Simulation summary

| formula | symmetry | functional | energy of formation [eV per atom] |
|---|---|---|---|
| tetragonal Sc2Si2Tc | P4/mbm, no. 127 | r2SCAN meta-GGA | -0.82 |